Simulation summary

Formula & Space group & Method & Remark & Conduction-band effective mass [m0] \\
\hline
As2STeSe & P2/m & MVS & - & 0.18 \\
Rb2SeCl4IBr & I4mm & PBEsol+D3(BJ)-ATM & - & 0.34 \\
In$_{2}$GaAl$_{2}$N$_{5}$ & I$\bar{4}$m2, no. 119 & DFT-PBEsol & - & 0.14 \\
Cd$_{3}$Hg$_{3}$S$_{4}$Se$_{2}$ & P3m1, no. 156 & DFT-HSE06 & - & 0.08 \\
Ca$_{2}$AlAsO$_{6}$ & Fm$\bar{3}$m, no. 225 & DFT-r2SCAN & - & 0.35 \\
CsLiMgTe$_{2}$ & I$\bar{4}$m2, no. 119 & SCAN+rVV10 & - & 0.38 \\
LiAuO2 & Cmcm & vdW-DF2 & - & 0.88 \\
Sc2In2GaN5 & R3m & mTASK & doubtful & 0.22 \\
Ba$_{2}$ZnAsSb & P2$_{1}$/m, no. 11 & HLE17 & - & 0.30 \\
LiAlC & F$\bar{4}$3m, no. 216 & SCAN & - & 0.27 \\
Na$_{3}$LuBrCl$_{5}$ & P1, no. 1 & HISS & - & 0.41 \\
Cs$_{2}$Zn$_{2}$SnTe$_{4}$ & C2/m, no. 12 & DFT (LDA) & doubtful & 0.35 \\